{"compound": "GaAs", "space_group": "#186", "system": "1/3[-12-10](10-10) slip, between atomic planes 2.31 Å apart", "method": "PBEsol on r2SCAN geometries", "remark": "not checked against measurements", "unstable stacking energy, atoms relaxed laterally as well as along the fault normal [mJ/m²]": 1005}
{"compound": "BP", "space_group": "F-43m", "system": "slip by 1/2[1-10] on (110)", "method": "PBEsol on r2SCAN geometries", "remark": "not checked against measurements", "unstable stacking fault energy γ_usf with relaxation only normal to the slip plane [mJ/m²]": 4681}
{"compound": "ZnSe", "space_group": "F-43m", "system": "slip by 1/2[1-10] on (111), in the shuffle set, under 3% compressive strain along the plane's normal, counting the work against that constant stress", "method": "PBEsol on r2SCAN geometries", "remark": "not checked against measurements", "unstable stacking energy, atoms relaxed laterally as well as along the fault normal [mJ/m²]": 650}
{"compound": "Os", "space_group": "#194", "system": "1/3[1-100](0001) slip, under 3% compressive strain along the plane's normal, counting the work against that constant stress", "method": "LDA on r2SCAN geometries", "remark": "not checked against measurements", "unstable stacking fault energy γ_usf with relaxation only normal to the slip plane [mJ/m²]": 1708, "γ-surface energy at the full slip vector, atoms relaxed only perpendicular to the slip plane [mJ/m²]": 1013}
{"compound": "GaSb", "space_group": "F-43m", "system": "slip by 1/2[1-10] on (111), in the shuffle set, with 10×10²⁰ free holes per cm³", "method": "LDA on r2SCAN geometries", "remark": "not checked against measurements", "unstable stacking fault energy γ_usf with relaxation only normal to the slip plane [mJ/m²]": 905}
{"compound": "ZrC", "space_group": "#225", "system": "1/6[-1-12](111) slip", "method": "PBEsol on r2SCAN geometries", "remark": "not checked against measurements; the energy rises all the way to the end", "unstable stacking fault energy γ_usf with relaxation only normal to the slip plane [mJ/m²]": 2788}
{"compound": "CdS", "space_group": "F-43m", "system": "slip by 1/2[1-10] on (111), in the glide set", "method": "r2SCAN", "remark": "not checked against measurements", "unstable stacking energy, atoms relaxed laterally as well as along the fault normal [mJ/m²]": 613, "fractional slip displacement at the energy maximum, with lateral as well as normal relaxation": 0.25}
{"compound": "InP", "space_group": "#186", "system": "1/3[-12-10](10-10) slip, between atomic planes 2.41 Å apart", "method": "LDA on r2SCAN geometries", "remark": "not checked against measurements", "unstable stacking fault energy γ_usf with relaxation only normal to the slip plane [mJ/m²]": 950}
{"compound": "HfC", "space_group": "#225", "system": "1/2[1-10](110) slip", "method": "PBEsol on r2SCAN geometries", "remark": "not checked against measurements", "unstable stacking fault energy γ_usf with relaxation only normal to the slip plane [mJ/m²]": 2503}
{"compound": "InAs", "space_group": "#216", "system": "1/6[11-2](111) slip, in the glide set, beside an intrinsic fault, as in twinning", "method": "r2SCAN", "remark": "not checked against measurements", "unstable SFE with respect to the perfect crystal, out-of-plane relaxation only [mJ/m²]": 1057, "u_max/u_slip on the γ-line, with relaxation only perpendicular to the slip plane": 0.5, "ideal shear strength (atoms relaxed only normal to the slip plane) [GPa]": 13.50, "generalized stacking fault energy (GSFE) at the end of the slip path, referenced to the perfect crystal, relaxed only normal to the fault plane [mJ/m²]": 32.3}
{"compound": "MgO", "space_group": "#225", "system": "1/2[1-10](110) slip, under 2% tensile biaxial strain in the plane", "method": "LDA on r2SCAN geometries", "remark": "not checked against measurements", "unstable stacking fault energy γ_usf with relaxation only normal to the slip plane [mJ/m²]": 1000}
{"compound": "CdSe", "space_group": "#216", "system": "1/2[1-10](110) slip", "method": "r2SCAN", "remark": "not checked against measurements", "unstable stacking energy, atoms relaxed laterally as well as along the fault normal [mJ/m²]": 590, "fractional slip displacement at the energy maximum, with lateral as well as normal relaxation": 0.5}
{"compound": "SnO2", "space_group": "#136", "system": "[100](001) slip, between atomic planes 1.60 Å apart", "method": "r2SCAN", "remark": "not checked against measurements", "unstable stacking fault energy γ_usf with relaxation only normal to the slip plane [mJ/m²]": 4561, "u_max/u_slip on the γ-line, with relaxation only perpendicular to the slip plane": 0.5, "ideal shear strength (atoms relaxed only normal to the slip plane) [GPa]": 32.09}
{"compound": "CuBe", "space_group": "#221", "system": "1/2[1-11](110) slip", "method": "RPBE on r2SCAN geometries", "remark": "not checked against measurements", "unstable stacking fault energy γ_usf with relaxation only normal to the slip plane [mJ/m²]": 672, "γ-surface energy at the full slip vector, atoms relaxed only perpendicular to the slip plane [mJ/m²]": 289}
{"compound": "MoP", "space_group": "#187", "system": "1/3[2-1-10](01-11) slip", "method": "PBEsol on r2SCAN geometries", "remark": "not checked against measurements", "unstable stacking fault energy γ_usf with relaxation only normal to the slip plane [mJ/m²]": 2134}
{"compound": "V", "space_group": "#229", "system": "1/2[1-11](110) slip", "method": "PBEsol on r2SCAN geometries", "remark": "not checked against measurements", "unstable stacking fault energy γ_usf with relaxation only normal to the slip plane [mJ/m²]": 746}
{"compound": "Cd", "space_group": "#194", "system": "1/3[-1-123](11-22) slip", "method": "r2SCAN", "remark": "not checked against measurements", "unstable stacking energy, atoms relaxed laterally as well as along the fault normal [mJ/m²]": 332, "fractional slip displacement at the energy maximum, with lateral as well as normal relaxation": 0.78}
{"compound": "AuSn", "space_group": "#194", "system": "1/3[2-1-10](01-12) slip, between atomic planes 1.50 Å apart", "method": "r2SCAN", "remark": "not checked against measurements", "unstable stacking fault energy γ_usf with relaxation only normal to the slip plane [mJ/m²]": 559, "u_max/u_slip on the γ-line, with relaxation only perpendicular to the slip plane": 0.5, "ideal shear strength (atoms relaxed only normal to the slip plane) [GPa]": 4.49}
{"compound": "Ge", "space_group": "P63/mmc", "system": "slip by 1/3[1-100] on (0001), in the glide set", "method": "r2SCAN", "remark": "not checked against measurements", "unstable stacking fault energy γ_usf with relaxation only normal to the slip plane [mJ/m²]": 1632, "u_max/u_slip on the γ-line, with relaxation only perpendicular to the slip plane": 0.5, "ideal shear strength (atoms relaxed only normal to the slip plane) [GPa]": 23.45, "γ-surface energy at the full slip vector, atoms relaxed only perpendicular to the slip plane [mJ/m²]": -55.2}
{"compound": "MoSi2", "space_group": "I4/mmm", "system": "slip by 1/2[1-11] on (110), between atomic planes 2.26 Å apart", "method": "LDA on r2SCAN geometries", "remark": "not checked against measurements", "unstable stacking fault energy γ_usf with relaxation only normal to the slip plane [mJ/m²]": 2416}
{"compound": "Re", "space_group": "#194", "system": "1/3[-12-10](10-10) slip, under 2% compressive biaxial strain in the plane", "method": "r2SCAN", "remark": "not checked against measurements", "unstable stacking fault energy γ_usf with relaxation only normal to the slip plane [mJ/m²]": 717, "u_max/u_slip on the γ-line, with relaxation only perpendicular to the slip plane": 0.32, "ideal shear strength (atoms relaxed only normal to the slip plane) [GPa]": 14.61}
{"compound": "AlN", "space_group": "P63mc", "system": "slip by 1/3[1-100] on (0001), in the glide set, under 3% compressive strain along the plane's normal, counting the work against that constant stress", "method": "r2SCAN", "remark": "not checked against measurements", "unstable stacking fault energy γ_usf with relaxation only normal to the slip plane [mJ/m²]": 2785, "u_max/u_slip on the γ-line, with relaxation only perpendicular to the slip plane": 0.5, "ideal shear strength (atoms relaxed only normal to the slip plane) [GPa]": 48.19, "γ-surface energy at the full slip vector, atoms relaxed only perpendicular to the slip plane [mJ/m²]": 310}
{"compound": "InSb", "space_group": "#216", "system": "1/2[1-10](110) slip", "method": "r2SCAN", "remark": "not checked against measurements", "unstable stacking fault energy γ_usf with relaxation only normal to the slip plane [mJ/m²]": 884, "u_max/u_slip on the γ-line, with relaxation only perpendicular to the slip plane": 0.5, "ideal shear strength (atoms relaxed only normal to the slip plane) [GPa]": 6.29}
{"compound": "NiSi", "space_group": "Pnma", "system": "slip by [010] on (101), between atomic planes 1.36 Å apart, axes b < a < c", "method": "RPBE on r2SCAN geometries", "remark": "not checked against measurements", "unstable stacking energy, atoms relaxed laterally as well as along the fault normal [mJ/m²]": 1212}